r²SCAN run on Ta6W2Mo (space group No. 12) finished: interband part of Im ε(ω) at a photon energy of 3 eV = 18, interband part of Im ε(ω) at a photon energy of 5 eV = 18
r²SCAN run on YScInGa (space group No. 99) finished: Ga NQCC (absolute value) = 0.301 MHz, highest ν_NQR(Ga) = 0.151 MHz